Calculated properties

According to LAK on r2SCAN geometries, an In atom (bonded to 4 O; to 5 O without the defect; 2.27 Å from the defect) at an O vacancy (charge 0; the missing O was bonded to 3 In; nearest metals In at 1.9 Å, In at 1.9 Å, In at 2.3 Å, Zn at 3.5 Å and Zn at 3.5 Å) in amorphous In-Ga-Zn oxide (In:Ga:Zn = 3:1:2) (remark: such values missed their lab check, which had only other elements; a learned potential made the glass) has a C_Q(¹¹⁵In) of -164 MHz.